| crystal | space group | method | direct optical absorption onset E$_{onset}$ at 1 μm⁻¹ [eV] | theoretical onset–gap separation (E$_{onset}$ − E$_{gap}$) [eV] | direct optical absorption onset E$_{onset}$ at 10 μm⁻¹ [eV] | direct optical absorption coefficient α at λ = 589 nm [per μm] | photovoltaic efficiency limit of a 0.5 μm film from direct optical transitions [%] |
|---|---|---|---|---|---|---|---|
| ScYH$_2$Cl$_4$ | P-6m2 | r²SCAN+rVV10 shifted to the HSE06 gap | 4.23 | 0.00 | 4.24 | 0.00 | 0.0 |
| Fe2OCl2 | Fddd | r²SCAN+U shifted to the HSE06 gap | 3.88 | 0.36 | 4.49 | 0.00 | 0.4 |
| Nb$_2$BaN$_4$ | Cc | r²SCAN shifted to the HSE06 gap | 3.37 | 0.20 | 3.52 | 0.00 | 1.8 |
| Ba2RhNbO6 | P63/mmc | r²SCAN shifted to the HSE06 gap | 3.29 | 0.27 | 3.41 | 0.00 | 2.4 |
| Nb$_2$FeCa$_2$O$_8$ | C2/c | r²SCAN+U shifted to the HSE06 gap | 2.93 | 0.09 | 4.76 | 0.00 | 4.6 |
| TcK$_2$Cs$_3$O$_6$ | C2/m | r²SCAN shifted to the HSE06 gap | 3.02 | 0.24 | 3.14 | 0.00 | 4.3 |
| Sr$_2$SF$_2$ | P-3m1 | r²SCAN shifted to the HSE06 gap | 5.26 | 0.63 | 5.40 | 0.00 | 0.0 |
| ScK$_2$CsCl$_6$ | R3 | r²SCAN+rVV10 shifted to the HSE06 gap | 5.87 | 0.03 | 5.92 | 0.00 | 0.0 |
| Al$_2$SrSb$_2$O$_7$ | R32 | r²SCAN shifted to the HSE06 gap | 4.70 | 0.33 | 4.71 | 0.00 | 0.0 |
| C$_{16}$H$_{20}$Mo$_6$N$_6$NiO$_{22}$ | P-1 | r²SCAN+rVV10 shifted to the HSE06 gap | 3.57 | 0.19 | 4.07 | 0.00 | 1.1 |
| Sr$_2$AgLiBr$_6$ | R3 | r²SCAN+rVV10 shifted to the HSE06 gap | 5.40 | 0.91 | 6.03 | 0.00 | 0.0 |
| C$_{12}$H$_8$CuN$_2$O$_4$ | Cc | r²SCAN+rVV10 shifted to the HSE06 gap | 4.75 | 0.75 | 5.92 | 0.00 | 0.0 |